[optB88-vdW//rev-vdW-DF2] H-transfer step from adsorbed CH3C(C)C(CH3)CHO to the Ru(10-15) surface, CH3C(C)C(CH3)CHO* → CH3C(C)C(CH3)CO* + H* (remark: the same calculation in rev-vdW-DF2 missed its lab check): activation barrier relative to the adsorbed reactant = 0.62 eV
[rev-vdW-DF2] cyclo[CCHCHCHCHCH]* + * → cyclo[CCCHCHCHCH]* + H* over Mo(321) (remark: this method missed its lab check): activation barrier relative to the adsorbed reactant = 0.51 eV